Simulation summary

Crystal & Symmetry & Method & Formation energy [eV per atom] \\
\hline
Co3RuNbTa & R3m, no. 160 & PBEsol & -0.19 \\